Calculated properties

Formula	Symmetry	Case	Functional	Remark	Result
VMo	-	(001) film, about 12 Å thick ({100} on the underlying cubic axes)	hybrid DFT (HSE06)	-	calculated band gap 0.0 eV
monoclinic Zn₈SeTe₇	Cm	neutral F at an interstitial site (Fᵢ), 32-atom simulation cell, with respect to the elemental phases	rev-vdW-DF2	doubtful: it includes the strain energy of another functional's geometry	defect formation energy -1.9 eV
orthorhombic Mg₄La₂NdAg₄ intermetallic	Immm	-	DFT (r2SCAN)	-	density of states within about 0.4 eV of the Fermi level 1.517 states/eV per atom; spin polarisation near the Fermi level 55.53 %; largest spin moment on one atom 3.199 μB
trigonal FeCoAl intermetallic	P3m1	neutral vacant Co site (Va(Co)) (14-fold site), calculated in a cell of 36 atoms	hybrid DFT (HSE06)	-	density of states within about 0.4 eV of the Fermi level 0.311 states/eV per atom; spin polarisation near the Fermi level -17.96 %; net spin moment of the cell 46.13 μB; largest spin moment on one atom 3.153 μB
orthorhombic Pb₂SeTe(110) surface	Pmn2₁	12.6 Å thick film	DFT (r2SCAN)	-	surface energy 0.3 J/m2
monoclinic SnGe₆Si₉	Pm	neutral H at an interstitial site (Hᵢ), calculated in a cell of 32 atoms	hybrid DFT (HSE06)	-	calculated widest gap near the Fermi level 0.415 eV; calculated gap between filled and empty levels 0.000 eV
orthorhombic GaInS₂Se	Cmc2₁	2D slab, 2 ML	HSE06+D3	-	calculated band gap 2.7 eV
monoclinic Zn₁₈Mg₃S₉P₂Te₁₀	Cm	small pair separation	PET-OMAD-S+D3(BJ) (machine-learned potential)	doubtful: the cells may differ in a second way, such as a distortion that only some of them made, so their differences needn't come from the stated change	interaction energy of the pair (negative for attraction) 0.420 eV
cubic PtSbSe	P2₁3	-	DFT (r2SCAN)	-	density of states within about 0.4 eV of the Fermi level 0.404 states/eV per atom
tetragonal MoFePt₁₄ intermetallic	P4/mmm	-	DFT (PBEsol)	-	density of states within about 0.4 eV of the Fermi level 1.073 states/eV per atom; spin polarisation near the Fermi level -2.64 %; largest spin moment on one atom 3.286 μB
KNaGdTaO5	P4/nmm	Se substituting for O (6-fold site), 1 in 20	DFT (PBEsol)	-	lattice constant a 5.660 Å; lattice constant c 8.623 Å; mean distance from the doped site to its nearest neighbour 2.396 Å; change in volume per atom 5.686 %
tetragonal Y₃Co₂Ni intermetallic	P4/mmm	(110) surface, 7.0 Å thick film	DFT (r2SCAN)	-	surface energy 1.4 J/m2
orthorhombic Cr₃Ni₅ intermetallic	Cmmm	-	DFT (PBEsol)	doubtful	density of states within about 0.4 eV of the Fermi level 1.244 states/eV per atom; spin polarisation near the Fermi level 33.44 %; largest spin moment on one atom 1.564 μB
HfTe5	Cmcm	W substituting for Hf, 1 in 6	rVV10	doubtful: the moment doesn't fit the electron count, so bands are partly filled on this k-mesh	net spin moment of the cell 0.951 μB; largest spin moment on one atom 0.657 μB
orthorhombic CdCu₂SiSe₄	Pmn2₁	Si-site B (B(Si)), 1 of 4 replaced	DFT (r2SCAN)	-	lattice constant a 7.922 Å; lattice constant b 6.763 Å; lattice constant c 6.533 Å; mean distance from the doped site to its 4 nearest neighbours 2.091 Å; change in volume per atom -2.395 %
tetragonal TiV₂Cr intermetallic	P4/mmm	-	DFT (r2SCAN)	-	volume 14 Å³/atom
tetragonal Mg₂RhAu intermetallic	P4/mmm	-	hybrid DFT (HSE06)	-	density of states within about 0.4 eV of the Fermi level 0.226 states/eV per atom
Ba₅Sr₂ intermetallic	-	(11-20) surface slab, roughly 10 Å in thickness, a {110} face of the cubic parent, outermost barium substituted with calcium	hybrid DFT (HSE06)	-	calculated band gap 0.0 eV
monoclinic AlPSe₃	C2/m	-	HSE06+D3(BJ)	-	calculated widest gap near the Fermi level 1.395 eV; calculated gap between filled and empty levels 1.395 eV
Cd3ZnSSe3	Amm2	-	DFT (r2SCAN)	-	lattice constant a 4.195 Å; lattice constant b 8.423 Å; lattice constant c 11.94 Å
tetragonal niobium molybdenum germanide (Nb₂MoGe₂)	P4/mbm	-	PET-OMat-S (machine-learned potential)	-	volume 17 Å³/atom
half-Heusler IrTaGe(110) surface	-	6.3 Å thick film	DFT (r2SCAN)	-	surface energy 2.6 J/m2
YMn3Al2Ga2O12	C2/m	-	hybrid DFT (HSE06)	not the ground state	bulk modulus 227 GPa
Ca2SiTe4	Cmmm	-	PET-OMat-S (machine-learned potential)	-	energy of formation -0.8 eV/atom
orthorhombic In₇P₃As₄	Imm2	neutral P-on-As antisite defect (P(As)) (site 2 of 2), calculated in a cell of 28 atoms	hybrid DFT (HSE06)	-	calculated widest gap near the Fermi level 0.783 eV; calculated gap between filled and empty levels 0.783 eV
Pd5CuGa6	Cmmm	-	hybrid DFT (HSE06)	-	calculated band gap 0.0 eV
Pd15AuIn4	P4/mmm	neutral Pd vacancy (site 1 of 6), 40-atom cell, from the pure elements	MACE-MPA-0 (machine-learned potential)	-	defect formation energy 1.1 eV
orthorhombic aluminum gallium nitride (Al₂GaN₃)	Immm	-	PET-OMAD-S (machine-learned potential)	-	volume 9 Å³/atom
trigonal titanium tin platinum sulfide (TiSn₂PtS₈)	P-3m1	Sn-site Bi (Bi(Sn)), 1 of 6 replaced	LAK	doubtful: it includes the strain energy of another functional's geometry	substitution energy 1.9 eV
tetragonal MnCd₄S₄Se	I-4	-	hybrid DFT (HSE06)	-	lattice constant a 9.305 Å; lattice constant c 5.885 Å; density 4.639 g/cm³; mean distance to the nearest neighbour 2.510 Å; shortest distance between two atoms 2.452 Å
triclinic Zr₂Hf₂SO₅	P1	-	DFT (PBEsol)	doubtful: the cell and its end members may not have kept one structure	energy of mixing from HfZrS3 and HfZrO3 in the C2/m structure 22.46 meV/atom
NiAl₅ intermetallic	-	(110) surface slab, around 8 Å in thickness	MS-B86bl	-	density of states within about 0.2 eV of the Fermi level 0.440 states/eV per atom